Relaxed structures from a DFT study of C on O's site next to Mg on Al's site in Al2O3 (R-3c)

They can include metastable forms, forms that only their symmetry keeps from distorting, and reference structures, such as a clean host or a free molecule. Many lattices were held, and may come from another functional. Learned potentials proposed many of the starting structures, and made any amorphous part.

A supercell with the defect (31 Al, 1 C, 1 Mg and 47 O atoms, net moment 1 μB), relaxed in r2SCAN:
80
Lattice="4.7596 8.2438 0 9.5191 0 0 4.7596 -2.7479 -8.6642" pbc="T T T"
Al 9.507 0.009 -8.437
Al 14.295 0.039 -8.426
Al 11.904 4.132 -8.43
Al 16.899 4.126 -8.437
O 15.089 4.421 -8.057
O 5.691 -1.334 -7.568
O 7.865 -0.087 -7.573
O 12.655 -0.079 -7.565
O 10.262 1.496 -7.588
O 15.015 1.582 -7.561
O 8.101 2.748 -7.553
O 12.884 2.779 -7.572
O 10.281 4.012 -7.554
O 12.63 5.635 -7.596
O 10.45 -1.28 -7.514
O 17.456 5.634 -7.515
Al 7.157 1.393 -6.726
Al 11.886 1.377 -6.739
Al 9.562 5.515 -6.709
Al 14.271 5.575 -6.748
Al 7.14 -1.348 -6.257
Al 11.914 -1.364 -6.217
Al 14.223 2.634 -6.173
Al 9.539 2.761 -6.247
O 6.394 2.669 -5.455
O 13.601 4.214 -5.519
O 4.03 -1.488 -5.414
O 8.781 -1.484 -5.411
O 6.407 0.134 -5.409
O 11.155 0.12 -5.403
O 13.335 1.319 -5.389
O 8.597 1.394 -5.419
O 11.194 2.635 -5.427
O 8.804 4.23 -5.4
O 10.993 5.507 -5.418
O 15.732 5.484 -5.443
Al 4.758 -0.04 -4.55
Al 9.499 0.014 -4.554
Al 7.142 4.121 -4.574
Al 11.924 4.12 -4.585
Al 7.14 1.368 -4.069
Al 11.874 1.362 -4.081
Al 9.5 5.485 -4.08
Al 14.29 5.477 -4.1
O 12.631 2.823 -3.269
O 7.862 2.862 -3.253
O 5.68 4.092 -3.267
O 10.44 4.117 -3.255
O 12.682 5.259 -3.317
O 7.832 5.365 -3.267
O 10.117 6.983 -3.279
O 14.986 6.971 -3.26
O 3.231 -0.007 -3.246
O 8.096 0.077 -3.243
O 5.48 1.246 -3.239
O 10.251 1.277 -3.239
Mg 11.878 6.816 -2.486
Al 4.75 2.729 -2.404
Al 9.519 2.751 -2.408
Al 7.086 6.838 -2.411
Al 4.611 -0.029 -1.967
Al 9.496 0.008 -1.925
Al 7.131 4.098 -1.935
Al 11.916 4.123 -1.946
O 1.626 -0.111 -1.074
O 3.969 1.519 -1.099
O 8.782 1.494 -1.063
O 6.221 2.723 -1.076
O 10.965 2.763 -1.075
O 4.046 4.006 -1.084
O 8.788 4.011 -1.086
O 6.399 5.572 -1.089
O 8.488 6.811 -1.123
O 11.206 5.545 -1.041
O 13.443 6.872 -1.037
C 6.035 -0.208 -0.671
Al 9.538 5.517 -0.317
Al 2.355 1.384 -0.245
Al 7.179 1.406 -0.153
Al 4.805 5.469 -0.245

A supercell with the defect (31 Al, 1 C, 1 Mg and 47 O atoms, net moment 1 μB), relaxed in HSE06:
80
Lattice="4.7596 8.2438 0 9.5191 0 0 4.7596 -2.7479 -8.6642" pbc="T T T"
Al 9.507 0.009 -8.435
Al 14.294 0.038 -8.426
Al 11.905 4.132 -8.428
Al 16.907 4.128 -8.438
O 15.093 4.44 -8.077
O 5.691 -1.333 -7.567
O 7.865 -0.087 -7.572
O 12.653 -0.08 -7.565
O 10.262 1.497 -7.588
O 15.014 1.585 -7.561
O 8.101 2.748 -7.553
O 12.887 2.78 -7.572
O 10.281 4.013 -7.554
O 12.629 5.636 -7.595
O 10.449 -1.276 -7.51
O 17.458 5.634 -7.515
Al 7.157 1.393 -6.726
Al 11.886 1.376 -6.741
Al 9.563 5.516 -6.709
Al 14.27 5.581 -6.746
Al 7.138 -1.347 -6.256
Al 11.914 -1.363 -6.216
Al 14.222 2.632 -6.17
Al 9.539 2.761 -6.246
O 6.393 2.669 -5.455
O 13.603 4.214 -5.521
O 4.029 -1.488 -5.414
O 8.779 -1.484 -5.409
O 6.408 0.135 -5.408
O 11.155 0.122 -5.401
O 13.335 1.318 -5.389
O 8.597 1.395 -5.42
O 11.196 2.636 -5.427
O 8.804 4.231 -5.4
O 10.992 5.507 -5.418
O 15.731 5.485 -5.444
Al 9.498 0.015 -4.555
Al 7.142 4.121 -4.575
Al 11.924 4.121 -4.586
Al 4.757 -0.041 -4.55
Al 7.14 1.369 -4.068
Al 11.875 1.362 -4.078
Al 9.499 5.484 -4.079
Al 14.291 5.476 -4.098
O 12.631 2.823 -3.268
O 7.862 2.863 -3.253
O 5.68 4.091 -3.267
O 10.44 4.118 -3.255
O 12.683 5.257 -3.318
O 7.831 5.364 -3.267
O 10.115 6.983 -3.28
O 14.987 6.971 -3.259
O 3.232 -0.007 -3.244
O 8.098 0.078 -3.244
O 5.481 1.246 -3.238
O 10.251 1.277 -3.239
Mg 11.877 6.817 -2.489
Al 4.749 2.729 -2.405
Al 9.519 2.751 -2.409
Al 7.087 6.837 -2.411
Al 4.613 -0.028 -1.963
Al 9.498 0.009 -1.923
Al 7.13 4.097 -1.935
Al 11.916 4.123 -1.944
O 1.627 -0.111 -1.074
O 3.968 1.521 -1.097
O 8.781 1.493 -1.063
O 6.22 2.722 -1.076
O 10.964 2.763 -1.074
O 4.047 4.006 -1.083
O 8.788 4.009 -1.087
O 6.4 5.572 -1.089
O 8.487 6.808 -1.122
O 11.206 5.545 -1.041
O 13.446 6.872 -1.038
C 10.782 8.028 -0.651
Al 9.538 5.514 -0.323
Al 2.354 1.385 -0.245
Al 7.176 1.402 -0.157
Al 4.808 5.468 -0.246

A supercell with the defect (31 Al, 1 C, 1 Mg and 47 O atoms, net moment 1 μB), relaxed in PBEsol:
80
Lattice="4.7596 8.2438 0 9.5191 0 0 4.7596 -2.7479 -8.6642" pbc="T T T"
Al 9.507 0.007 -8.437
Al 14.292 0.038 -8.424
Al 11.903 4.131 -8.429
Al 16.902 4.123 -8.438
O 15.081 4.429 -8.067
O 5.69 -1.334 -7.567
O 7.865 -0.091 -7.574
O 12.652 -0.084 -7.565
O 10.262 1.495 -7.588
O 15.014 1.584 -7.562
O 8.104 2.743 -7.553
O 12.887 2.78 -7.573
O 10.28 4.01 -7.554
O 12.627 5.635 -7.595
O 10.448 -1.28 -7.512
O 17.453 5.631 -7.514
Al 7.156 1.39 -6.729
Al 11.888 1.376 -6.744
Al 9.562 5.513 -6.711
Al 14.268 5.576 -6.745
Al 7.138 -1.348 -6.255
Al 11.916 -1.364 -6.218
Al 14.225 2.637 -6.173
Al 9.54 2.759 -6.245
O 6.396 2.67 -5.456
O 13.601 4.218 -5.517
O 4.032 -1.49 -5.414
O 8.78 -1.485 -5.408
O 6.407 0.137 -5.41
O 11.155 0.122 -5.405
O 13.333 1.318 -5.391
O 8.596 1.393 -5.419
O 11.197 2.635 -5.427
O 8.805 4.23 -5.4
O 10.992 5.507 -5.416
O 15.73 5.484 -5.444
Al 4.757 -0.039 -4.551
Al 9.499 0.015 -4.556
Al 7.143 4.123 -4.577
Al 11.924 4.121 -4.586
Al 7.14 1.371 -4.069
Al 11.875 1.364 -4.081
Al 9.502 5.485 -4.077
Al 14.29 5.479 -4.095
O 12.632 2.827 -3.27
O 7.862 2.865 -3.254
O 5.681 4.093 -3.267
O 10.442 4.118 -3.254
O 12.68 5.264 -3.311
O 7.832 5.365 -3.268
O 10.119 6.985 -3.276
O 14.987 6.975 -3.261
O 3.234 -0.007 -3.249
O 8.097 0.079 -3.24
O 5.481 1.246 -3.239
O 10.252 1.277 -3.239
Mg 11.875 6.826 -2.479
Al 4.751 2.731 -2.407
Al 9.519 2.751 -2.409
Al 7.089 6.84 -2.415
Al 4.618 -0.027 -1.963
Al 9.499 0.009 -1.924
Al 7.131 4.098 -1.934
Al 11.918 4.125 -1.944
O 1.629 -0.112 -1.075
O 3.969 1.522 -1.1
O 8.783 1.494 -1.064
O 6.22 2.72 -1.077
O 10.965 2.765 -1.075
O 4.048 4.005 -1.084
O 8.788 4.009 -1.087
O 6.402 5.573 -1.089
O 8.488 6.809 -1.124
O 11.212 5.549 -1.03
O 13.446 6.871 -1.042
C 10.782 8.024 -0.651
Al 9.536 5.517 -0.319
Al 2.354 1.385 -0.246
Al 7.174 1.393 -0.164
Al 4.807 5.468 -0.246

A supercell with the defect (31 Al, 1 C, 1 Mg and 47 O atoms, net moment 1 μB), relaxed in RPBE:
80
Lattice="4.7596 8.2438 0 9.5191 0 0 4.7596 -2.7479 -8.6642" pbc="T T T"
Al 9.507 0.007 -8.437
Al 14.293 0.039 -8.424
Al 11.903 4.131 -8.429
Al 16.898 4.123 -8.437
O 15.082 4.417 -8.05
O 5.686 -1.334 -7.568
O 7.866 -0.087 -7.574
O 12.655 -0.08 -7.565
O 10.264 1.492 -7.589
O 15.016 1.579 -7.564
O 8.098 2.744 -7.554
O 12.882 2.779 -7.573
O 10.282 4.014 -7.555
O 12.628 5.631 -7.595
O 10.444 -1.281 -7.513
O 17.455 5.628 -7.515
Al 7.156 1.39 -6.729
Al 11.888 1.377 -6.744
Al 9.563 5.513 -6.711
Al 14.268 5.573 -6.745
Al 7.139 -1.348 -6.255
Al 11.915 -1.363 -6.217
Al 14.226 2.639 -6.177
Al 9.54 2.759 -6.245
O 6.394 2.675 -5.459
O 13.598 4.215 -5.518
O 4.03 -1.486 -5.413
O 8.777 -1.481 -5.407
O 6.405 0.133 -5.409
O 11.152 0.119 -5.404
O 13.339 1.319 -5.391
O 8.6 1.393 -5.419
O 11.195 2.639 -5.427
O 8.804 4.227 -5.401
O 10.996 5.508 -5.415
O 15.734 5.484 -5.445
Al 4.758 -0.039 -4.551
Al 9.498 0.015 -4.555
Al 7.143 4.123 -4.578
Al 11.926 4.122 -4.586
Al 7.14 1.371 -4.069
Al 11.875 1.364 -4.082
Al 9.502 5.485 -4.077
Al 14.29 5.478 -4.096
O 12.635 2.823 -3.27
O 7.864 2.862 -3.255
O 5.677 4.092 -3.268
O 10.439 4.118 -3.254
O 12.682 5.268 -3.311
O 7.833 5.369 -3.268
O 10.123 6.981 -3.275
O 14.987 6.971 -3.26
O 3.231 -0.007 -3.248
O 8.091 0.079 -3.238
O 5.486 1.247 -3.236
O 10.253 1.28 -3.24
Mg 11.876 6.826 -2.478
Al 4.751 2.73 -2.407
Al 9.519 2.751 -2.409
Al 7.088 6.839 -2.415
Al 4.618 -0.028 -1.963
Al 9.498 0.009 -1.924
Al 7.131 4.097 -1.934
Al 11.918 4.124 -1.945
O 1.626 -0.109 -1.075
O 3.969 1.516 -1.099
O 8.78 1.49 -1.064
O 6.224 2.718 -1.078
O 10.969 2.764 -1.075
O 4.045 4.007 -1.084
O 8.786 4.013 -1.087
O 6.399 5.569 -1.089
O 8.492 6.809 -1.125
O 11.209 5.545 -1.034
O 13.445 6.871 -1.043
C 10.792 8.031 -0.665
Al 9.537 5.517 -0.319
Al 2.354 1.384 -0.246
Al 7.175 1.393 -0.162
Al 4.805 5.469 -0.246
